Simulation summary

Crystal & Space group & Method & Calculated density [g cm⁻³] & Energy relative to the most stable decomposition products [meV per atom] & Cohesive energy Ec [eV atom⁻¹] \\
\hline
cubic Ac2VReO6 & Fm-3m & DFT (r2SCAN) & 10.07 & 192 & 6.48 \\